{"compound": "gas-phase reaction TiCp2Me2 + HF → TiCpMe2F + CpH", "method": "transition-state theory on ωB97M-V//PBE0-D3(BJ)", "remark": "not checked against measurements; the barrier from the reactants' complex may be much higher", "log10 of the pseudo-first-order rate constant in s⁻¹ at 100 Pa of co-reactant and 200 °C": -4.7, "log10 of the pseudo-first-order rate constant in s⁻¹ at 100 Pa of co-reactant and 300 °C": -3.3, "log10 of the pseudo-first-order rate constant in s⁻¹ at 100 Pa of co-reactant and 400 °C": -2.4}
{"compound": "bare Ru(0001) slab", "system": "C atom (bonded to F, and to 3 Ru of the surface) of intact adsorbed CF, θ = 0.99 nm⁻²", "method": "r2SCAN ΔSCF on r2SCAN+rVV10 geometries", "remark": "its lab check passed, but had no case like this", "C 1s XPS peak position on a Fermi-referenced binding-energy scale calibrated with one measured line [eV]": 284.84}
{"compound": "the reaction CH3C(CH3)O* → CH3C(CH2)O* + H* on Mo(110)", "method": "optB88-vdW//rev-vdW-DF2", "remark": "not checked against measurements", "reaction energy for separately adsorbed reactants and products [eV]": -0.57}
{"compound": "reaction MoH* → Mo* + H* on Mo/N-terminated β-Mo2N(001)", "method": "rev-vdW-DF2", "stretched Mo-H bond length in the TS geometry (bond breaking) [Å]": 3.22, "ν_imag of the transition state (magnitude, slab frozen) [cm^-1]": 437, "net atomic Bader charges summed over the adsorbate in the transition state [e]": -0.41, "ZPE correction to the forward barrier [eV]": -0.06}